Q: What does scalar-relativistic r2SCAN give for an isolated pair of neutral Ag and Cd atoms (lowest electronic state found, head-on collision, by centre-of-mass energy) (remark: not checked against measurements)?
A: The internuclear separation at closest approach for E = 1 eV is 2.117 Å, the internuclear separation at closest approach for E = 3 eV is 1.966 Å, the internuclear separation at closest approach for E = 10 eV is 1.740 Å, the internuclear separation at closest approach for E = 30 eV is 1.502 Å, the internuclear separation at closest approach for E = 100 eV is 1.222 Å and the internuclear separation at closest approach for E = 300 eV is 0.960 Å.

Q: What does scalar-relativistic PBE0 give for an isolated pair of neutral Y and Ag atoms (lowest electronic state found, head-on collision, by centre-of-mass energy) (remark: not checked against measurements)?
A: The internuclear separation at closest approach for E = 1000 eV is 0.682 Å and the internuclear separation at closest approach for E = 3000 eV is 0.4808 Å.

Task: estimate the scalar-relativistic LDA result for a pair of neutral Be and Cu atoms in vacuum (lowest electronic state found, head-on collision, by centre-of-mass energy) (remark: not checked against measurements).
Answer: internuclear separation at closest approach for E = 1 eV 1.405 Å, internuclear separation at closest approach for E = 3 eV 1.302 Å, internuclear separation at closest approach for E = 10 eV 1.104 Å, internuclear separation at closest approach for E = 30 eV 0.885 Å, internuclear separation at closest approach for E = 100 eV 0.661 Å and internuclear separation at closest approach for E = 300 eV 0.4724 Å

Q: What does scalar-relativistic CCSD(T) give for a pair of neutral V and Pt atoms in vacuum (lowest electronic state found, head-on collision, by centre-of-mass energy) (remark: not checked against measurements; lacks spin-orbit coupling, which matters here; less sure, as one determinant describes the pair poorly)?
A: The internuclear separation at closest approach for E = 1 eV is 1.650 Å.

Task: estimate the scalar-relativistic PBE0 result for a pair of neutral Be and Lu atoms in vacuum (lowest electronic state found, head-on collision, by centre-of-mass energy) (remark: not checked against measurements).
Answer: internuclear separation at closest approach for E = 1 eV 1.929 Å, internuclear separation at closest approach for E = 3 eV 1.715 Å, internuclear separation at closest approach for E = 10 eV 1.343 Å, internuclear separation at closest approach for E = 30 eV 1.060 Å, internuclear separation at closest approach for E = 100 eV 0.793 Å and internuclear separation at closest approach for E = 300 eV 0.572 Å

Q: What does scalar-relativistic MP2 give for an isolated pair of neutral Fe and Zr atoms (lowest electronic state found, head-on collision, by centre-of-mass energy) (remark: not checked against measurements; less sure, as one determinant describes the pair poorly; far from CCSD(T), as second order isn't enough)?
A: The internuclear separation at closest approach for E = 1 eV is 1.379 Å, the internuclear separation at closest approach for E = 3 eV is 1.355 Å, the internuclear separation at closest approach for E = 10 eV is 1.288 Å and the internuclear separation at closest approach for E = 30 eV is 1.172 Å.

Q: What does scalar-relativistic MP2 give for a pair of neutral Al and I atoms in vacuum (lowest electronic state found, head-on collision, by centre-of-mass energy) (remark: not checked against measurements)?
A: The internuclear separation at closest approach for E = 3000 eV is 0.3684 Å.

Task: estimate the scalar-relativistic r2SCAN result for an isolated pair of neutral Ag and Ta atoms (lowest electronic state found, head-on collision, by centre-of-mass energy) (remark: not checked against measurements; lacks spin-orbit coupling, which matters here).
Answer: internuclear separation at closest approach for E = 1 eV 2.016 Å, internuclear separation at closest approach for E = 3 eV 1.898 Å, internuclear separation at closest approach for E = 10 eV 1.689 Å, internuclear separation at closest approach for E = 30 eV 1.456 Å and internuclear separation at closest approach for E = 100 eV 1.190 Å

Task: estimate the scalar-relativistic r2SCAN result for a pair of neutral B and Al atoms in vacuum (lowest electronic state found, head-on collision, by centre-of-mass energy) (remark: not checked against measurements).
Answer: internuclear separation at closest approach for E = 1 eV 1.503 Å, internuclear separation at closest approach for E = 3 eV 1.415 Å, internuclear separation at closest approach for E = 10 eV 1.220 Å, internuclear separation at closest approach for E = 30 eV 0.936 Å, internuclear separation at closest approach for E = 100 eV 0.639 Å and internuclear separation at closest approach for E = 300 eV 0.4395 Å

Task: estimate the scalar-relativistic r2SCAN result for a pair of neutral Li and Fe atoms in vacuum (lowest electronic state found, head-on collision, by centre-of-mass energy) (remark: not checked against measurements).
Answer: internuclear separation at closest approach for E = 1000 eV 0.2592 Å and internuclear separation at closest approach for E = 3000 eV 0.1491 Å

Q: What does scalar-relativistic PBE0 give for a pair of neutral Pd and Re atoms in vacuum (lowest electronic state found, head-on collision, by centre-of-mass energy) (remark: not checked against measurements; lacks spin-orbit coupling, which matters here)?
A: The internuclear separation at closest approach for E = 1 eV is 1.910 Å, the internuclear separation at closest approach for E = 3 eV is 1.821 Å, the internuclear separation at closest approach for E = 10 eV is 1.645 Å, the internuclear separation at closest approach for E = 30 eV is 1.426 Å and the internuclear separation at closest approach for E = 100 eV is 1.181 Å.

Task: estimate the scalar-relativistic Hartree-Fock result for a pair of neutral Be and Ar atoms in vacuum (lowest electronic state found, head-on collision, by centre-of-mass energy) (remark: not checked against measurements).
Answer: internuclear separation at closest approach for E = 1000 eV 0.2721 Å and internuclear separation at closest approach for E = 3000 eV 0.1475 Å

Q: What does scalar-relativistic CCSD(T) give for a pair of neutral B and Pb atoms in vacuum (lowest electronic state found, head-on collision, by centre-of-mass energy) (remark: not checked against measurements; lacks spin-orbit coupling, which matters here)?
A: The internuclear separation at closest approach for E = 1 eV is 1.679 Å, the internuclear separation at closest approach for E = 3 eV is 1.573 Å, the internuclear separation at closest approach for E = 10 eV is 1.382 Å, the internuclear separation at closest approach for E = 30 eV is 1.147 Å and the internuclear separation at closest approach for E = 100 eV is 0.876 Å.

Task: estimate the scalar-relativistic r2SCAN result for a pair of neutral Rh and Hg atoms in vacuum (lowest electronic state found, head-on collision, by centre-of-mass energy) (remark: not checked against measurements).
Answer: internuclear separation at closest approach for E = 1 eV 2.136 Å, internuclear separation at closest approach for E = 3 eV 1.994 Å, internuclear separation at closest approach for E = 10 eV 1.766 Å, internuclear separation at closest approach for E = 30 eV 1.524 Å, internuclear separation at closest approach for E = 100 eV 1.242 Å and internuclear separation at closest approach for E = 300 eV 0.989 Å

Task: estimate the scalar-relativistic MP2 result for a pair of neutral Cr and Kr atoms in vacuum (lowest electronic state found, head-on collision, by centre-of-mass energy) (remark: not checked against measurements).
Answer: internuclear separation at closest approach for E = 1 eV 2.248 Å, internuclear separation at closest approach for E = 3 eV 1.957 Å, internuclear separation at closest approach for E = 30 eV 1.343 Å, internuclear separation at closest approach for E = 100 eV 1.047 Å, internuclear separation at closest approach for E = 300 eV 0.805 Å and internuclear separation at closest approach for E = 1000 eV 0.564 Å

Q: What does scalar-relativistic Hartree-Fock give for a pair of neutral Rb and Sb atoms in vacuum (lowest electronic state found, head-on collision, by centre-of-mass energy) (remark: not checked against measurements)?
A: The internuclear separation at closest approach for E = 1000 eV is 0.693 Å and the internuclear separation at closest approach for E = 3000 eV is 0.4856 Å.